Simulation summary

When the point defect Vac_Se[0] (site 6 of 7) in ordered W₀.₇₅Mo₀.₂₅S₀.₂₅Se₁.₇₅ in Pm, no. 6 (24 atoms per supercell) is calculated with MS-B86bl, the calculated largest eigenvalue gap in the neighborhood of the Fermi level is 0.255 eV and the calculated electronic gap between occupied and empty levels is 0.255 eV.